## Zr₂WAg (space group P4/mmm, #123)
MACE-MPA-0 (machine-learned potential) results
lowest ω_opt(Γ) (< 0 if imaginary): 97.26 cm-1